CsMnF4 (P4/n) | DFT (LDA) (remark: doubtful: it includes the strain energy of another functional's geometry) | formation enthalpy: -2.86 eV atom⁻¹
Nb9Mo7 (Pm-3m), Sn substituting for Nb (next to 7 Mo and 1 Nb), 1 in 18 | HISS | electronic density of states near the Fermi level (within about 0.4 eV): 0.620 states/eV per atom
ScCr5 (C2/m) | DFT-HSE06 | electronic density of states near the Fermi level (within about 0.4 eV): 0.660 states/eV per atom
Ti4CuZn (P4/mmm), (110) surface plane, 8.2-Å-thick slab | DFT-r2SCAN | electronic density of states near the Fermi level (within about 0.2 eV): 1.371 states/eV per atom